According to WC, Ni5Ge [Cmmm] has a theoretical E_gap of 0.0 eV.
At the HISS+SOC level, CsGaCl3 [P-1] shows a theoretical E_gap of 5.6 eV.
At the HISS level, the (100) face of Cd5SSe4 [I-4m2] (film thickness 4.3 Å) shows a theoretical E_gap of 3.1 eV.
According to hybrid DFT (HSE06), the (100) face of ScZr2Zn5 [I4/mmm] (film thickness 11.1 Å) has a theoretical E_gap of 0.0 eV.
At the DFT-PBEsol level, NdN [Fm-3m] shows a theoretical E_gap of 0.0 eV.
According to hybrid DFT (HSE06), the (100) face of ScRhCu2 [I4/mmm] (film thickness 3.7 Å) has a theoretical E_gap of 0.0 eV.
According to DFT (r2SCAN), KCuSe [P6_3/mmc] has a theoretical E_gap of 0.6 eV.
At the PBEsol+DMFT level, the (11-20) surface of CsInVCl6 [P312] (6.5 Å film) (remark: not the ground state) shows a theoretical E_gap of 2.5 eV.
According to TASK, Ba2Ti3Se8 [C2/m] has a theoretical E_gap of 0.9 eV.
According to hybrid DFT (HSE06), the (001) surface of K2VBr6 [C2/m] (17.8 Å film) has a theoretical E_gap of 1.8 eV.
At the hybrid DFT (HSE06) level, the (11-20) face of Sc3C [R-3m] (film thickness 4.9 Å) shows a theoretical E_gap of 0.0 eV.
According to rVV10, Ti4MoWSe2Te10 [Cm] has a theoretical E_gap of 0.0 eV.